Computed values

crystal & symmetry & theory & computed band-gap energy [eV] \\
\hline
Zr9O10 & C2 & r²SCAN & 0.21 \\